Simulation summary

Within GGA-PBEsol, In_Si (site 4 of 4) in PdPtIr₂Si₄ (Pm) (dopant: In, 12.5%) is found to have a lattice parameter along the a axis of 5.507 Å, a b of 3.500 Å, a cell length c of 6.188 Å, an average distance from the dopant site to its 8 nearest neighbors of 2.722 Å and a change in average atomic volume of 3.567 %.

Ti_Al in rhombohedral AlBiO₃ (R3c) (1 in every 8 substituted) was studied in GGA-PBEsol, where its lattice parameter along the a axis equals 5.401 Å, its cell length c equals 13.26 Å, its average distance from the dopant site to its 6 nearest neighbors equals 1.991 Å and its change in average atomic volume equals 1.500 %.

litharge (PbO) was studied in rev-vdW-DF2, where its lattice parameter along the a axis equals 4.033 Å. In experiments on it, a = 3.976, c = 5.023 Å (tetragonal).

TiGeO₄ (Cmmm) was studied in GGA-PBE, where its lattice parameter along the a axis equals 6.476 Å, its b equals 6.504 Å, its cell length c equals 2.917 Å, its calculated density equals 4.988 g cm⁻³, its mean NN distance equals 1.928 Å and its average distance between Ti and its 6 nearest neighbours equals 1.966 Å.

Within GGA-PBE, Al₅GaN₆ (R3) is found to have a lattice parameter along the a axis of 5.442 Å and a cell length c of 15.18 Å.

Zn₂HgCd₂S₅ (R3m) was studied in r²SCAN, where its lattice parameter along the a axis equals 4.005 Å, its cell length c equals 49.87 Å, its calculated density equals 5.153 g cm⁻³, its mean NN distance equals 2.430 Å and its minimum atomic pair distance r_min equals 2.325 Å.

Within GGA-PBE, Si_Al in TaAlO₄ (I4₁md) (1 in every 6 substituted) is found to have a lattice parameter along the a axis of 6.494 Å, a cell length c of 5.973 Å, an average distance from the dopant site to its 6 nearest neighbors of 1.847 Å and a change in average atomic volume of -1.016 %.

Within PBE+D3(BJ), BiSbSeSTe (Cm) is found to have a lattice parameter along the a axis of 7.135 Å, a b of 4.119 Å, a cell length c of 9.805 Å, a calculated density of 6.763 g cm⁻³, a mean NN distance of 2.848 Å and an average distance between Se and its 3 nearest neighbours of 2.857 Å.